DFT results

At the r2SCAN+rVV10//rev-vdW-DF2 level, the reaction Ru(CH2C(CH)CH2)(C6H6)* → Ru(C6H6)* + CH2C(CH)CH2* on Ru(0001) (remark: the same calculation in rev-vdW-DF2 missed its lab check) shows an activation barrier from the adsorbed reactant of 0.32 eV.